We ran PBE on FeCoNi$_2$ (space group Fm-3m) and found that its density of states within about 0.2 eV of the Fermi level is 1.715 states/eV per atom, its mean Fermi velocity is 1.991 10⁵ m/s, its spin polarisation near the Fermi level is -81.56 % and its largest spin moment on one atom is 2.725 μB.